Simulation summary

Compound & Symmetry & System & Method & Remark & Result \\
\hline
SnNiCu$_2$ & P2$_1$/m, monoclinic & (010) surface, 8.6 Å film & AM05 & - & density of states within about 0.2 eV of the Fermi energy 0.479 states/eV per atom \\
NiPd$_2$IrGe$_2$ & P$\bar{4}$m2, tetragonal & - & DFT-PBEsol & - & density of states within about 0.2 eV of the Fermi energy 0.388 states/eV per atom \\
VTaN$_2$ & Imm2, orthorhombic & - & r2SCAN+rVV10 & doubtful & density of states within about 0.2 eV of the Fermi energy 0.066 states/eV per atom \\
NiPdSi$_2$ & Pmm2, orthorhombic & - & DFT (LDA) & - & density of states within about 0.2 eV of the Fermi energy 0.289 states/eV per atom; mean carrier speed at the Fermi energy 6.108 10⁵ m/s \\